Computed values

HSE06 gives S at the O position next to Sn at the Hf position in monoclinic hafnium oxide (space group No. 14) (remark: a level of S_O–Sn_Hf may be missing) a pairing energy for EF = Ev + Eg/2 (> 0 is attractive) of 0.74 eV, a pairing energy for n-type limit, EF = Ec (> 0 is attractive) of 0.52 eV and a pairing energy for neutral pair from neutral constituents (> 0 is attractive) of 0.74 eV.